Computed values

At the r²SCAN level, a Zn atom (bonded to 3 O; to 4 O without the defect; 2.32 Å from the defect) at an O vacancy (charge 0; the missing O was bonded to 1 In, 1 Ga and 2 Zn; nearest metals Zn at 1.5 Å, Ga at 2.0 Å, Zn at 2.3 Å, In at 2.9 Å and Ga at 3.3 Å) in amorphous InGaZnO4 (remark: not checked against measurements; a learned potential made the glass; with the core hole its sign may differ) shows a ΔEB(Zn 1s, initial state) with respect to the pristine-film Zn average of 1.21 eV and an initial-state ΔBE(Zn 1s) vs. the same atom without the defect of 0.75 eV.
At the r²SCAN with HSE06 band edges level, Na on Al's site in ScAl7N8 in Cm (an ordered alloy, on the 2a site with 4 N neighbours at a mean 1.91 Å, with the pure elements as reservoirs) (remark: a lower state may be missing; not converged with the cell's size; not checked against measurements) shows a formation energy with the Fermi level at midgap of 5.01 eV and a favored charge state for the Fermi level at the gap center of -2 e.